Calculated properties

monoclinic VMn3TlO6 [#8] by PBE+U → volume per atom 13.8 A^3/atom
L10 NiZn [P4/mmm] by GGA-PBEsol → DOS within ~0.2 eV of EF 0.313 states/eV per atom, average Fermi velocity 7.230 10⁵ m/s
YSc2Ga2N5 [Imm2] by AM05 → harmonic mean of the directional hole effective masses 0.426 m_e
tetragonal Ge3C [#115], +2% uniaxial strain along [100] by GGA-PBE → DOS within ~0.2 eV of EF 0.127 states/eV per atom, strain energy 2.461 meV per atom, uniaxial stress (tension positive) 2.500 GPa
hexagonal PbSe [#194] by WC → calculated lowest direct bandgap 1.067 eV; vs lab value: PbSe (rocksalt, Fm-3m): smallest direct gap 0.29 eV (300 K)
orthorhombic CdCO [#24], +2% biaxial strain in the (001) plane by GGA-PBE → calculated lowest direct bandgap 0.207 eV
triclinic Al7P4As2Sb [#1], on the lattice of Ga7P4As2Sb by PBE0 → calculated lowest direct bandgap 1.991 eV
trigonal V2ZrSSe5 [#156] by PBE+D3(BJ) → DOS within ~0.2 eV of EF 0.430 states/eV per atom, degree of spin polarisation around EF 44.60 %, maximum spin magnetic moment on a single atom 1.064 μ_B
tetragonal SnZrPb2O6 [#99] by HSE → calculated VBM–CBM gap 3.49 eV
face-centered cubic Ir by GGA-PBEsol → K0 388 GPa; vs lab value: bulk modulus 357 GPa
WZ InP by GGA-PBE → arithmetic mean of the Voigt and Reuss shear moduli 31.06 GPa, Hill-averaged Young's modulus 79.38 GPa, elastic stiffness constant C11 104.5 GPa, elastic stiffness constant C12 42.29 GPa, elastic stiffness constant C13 30.54 GPa; vs lab value: InP (F-43m): shear modulus 34 GPa; InP (zincblende, F-43m): Young's modulus 92 GPa (single crystal, 300 K, any direction within (111) plane, derived from measured elastic constants, ultrasound velocity)
tetragonal YFeAsS [#129], spins alternating (110) planes by GGA-PBE → total magnetic moment per atom 0.00 μB per atom
BiAlO3 [R3m], +1.5% biaxial strain in the (0001) plane, other dimensions held by LDA → harmonic mean of the directional hole effective masses 1.394 m_e, strain energy 6.543 meV per atom, avg. in-plane stress (+ = tension) 6.259 GPa
hexagonal MoVN2 [#187], +1% biaxial strain in the (0001) plane by r²SCAN → calculated VBM–CBM gap 0.00 eV
cubic GaMg3N [#221] by LDA → ΔHf -0.53 eV per atom
trigonal MoTiCN [#156], +0.5% uniaxial strain along [0001] by SCAN → calculated VBM–CBM gap 0.00 eV
orthorhombic CeRbOSe [#25], +1.2% biaxial strain in the (001) plane by GGA-PBEsol → a-axis lattice constant 4.001 Å, unit-cell parameter b 5.483 Å, unit-cell parameter c 5.587 Å, volumetric mass density 4.343 g/cm³, average nearest-neighbour interatomic distance 2.558 Å, shortest O–neighbor distance in the first coordination shell 2.188 Å
tetragonal RuZrSr2O6 [#87], +1.5% biaxial strain in the (001) plane by GGA-PBEsol → total magnetic moment per atom 0.20 μB per atom
tetragonal Ni5Fe2Cu3 [#123] by GGA-PBE → total magnetic moment per atom 0.80 μB per atom
β-SiC by r2SCAN+rVV10 (remark: doubtful: it includes the strain energy of another functional's geometry) → ΔHf -0.36 eV per atom; vs lab value: formation enthalpy -65.3 kJ/mol (β, cubic, 298 K)
orthorhombic NiPd2Pt [#25] by r2SCAN+rVV10 → DOS within ~0.2 eV of EF 1.047 states/eV per atom, average Fermi velocity 3.215 10⁵ m/s, degree of spin polarisation around EF -58.68 %, maximum spin magnetic moment on a single atom 1.023 μ_B
monoclinic AlAgSSe [#9] by GGA-PBEsol → harmonic mean of the directional hole effective masses 0.437 m_e
monoclinic NbTaP4 [#8], +3.6% uniaxial strain along [100] by PET-MAD-S 1.6 (machine-learned potential) → volume per atom 16.3 A^3/atom
rock-salt FeO, started as R-3m by GGA-PBE → calculated VBM–CBM gap 0.00 eV